Calculated properties

Pt2GeSi(010) [Pmc2_1, no. 26] (18.3 Å thick film) was studied in DFT (PBE), where its mean NN distance equals 2.430 Å, its height difference between the highest and lowest nuclei in the film equals 16.82 Å and its minimum interatomic distance equals 2.343 Å.
A sheet of AsPTe3 was studied in DFT-LDA, where its electron affinity equals 4.09 eV.
Co2Mn(0001) [P-3m1, no. 164] (11.9 Å thick film) was studied in DFT (PBEsol) (remark: doubtful), where its mean NN distance equals 2.371 Å, its height difference between the highest and lowest nuclei in the film equals 9.739 Å and its minimum interatomic distance equals 2.355 Å.
Within DFT (PBE), RbKCl2 [P4/mmm] is found to have an a-axis length of 3.917 Å and a unit-cell parameter c of 15.70 Å.
Within GFN1-xTB (tight binding), a neutral W antisite on the S site in WNbSSe3 [Pmm2, no. 25] (24 atoms per supercell) (remark: doubtful: the cells may differ in a second way, such as a distortion that only some of them made, so their differences needn't come from the stated change) is found to have an average DOS within approximately ±0.4 eV of the Fermi level of 0.510 states/eV per atom.
A neutral vacancy on the Ge sublattice (site 1 of 3) in Ge3Si13 [Cm, no. 8] (in the silicon-rich limit, using a cell of 32 atoms) was studied in SevenNet-0 (machine-learned potential), where its E_f equals 2.06 eV.
Within DFT (PBEsol), Nb substituting for Ti in TiTaSi2 [Immm] (1 in 8) is found to have an average DOS within approximately ±0.4 eV of the Fermi level of 0.497 states/eV per atom.
Within PBE0@PBE, BiSbSeTe2 [R3m] is found to have a theoretical Eg (direct) of 0.353 eV.